revPBE+D3(BJ) gives AgAlSSe [No. 160] (under biaxial strain of +1.5% in the (0001) plane) (remark: without LO-TO splitting) a highest optical phonon frequency at Γ of 547 cm-1.

SevenNet-l3i5+D3(BJ) (machine-learned potential) gives As3Ga2In [No. 186] a G_Hill of 24.85 GPa, a modulus of elasticity (Hill average) of 64.97 GPa, a stiffness matrix element C11 of 90.20 GPa, a stiffness matrix element C12 of 39.56 GPa, a stiffness matrix element C13 of 35.57 GPa and a stiffness matrix element C33 of 104.3 GPa.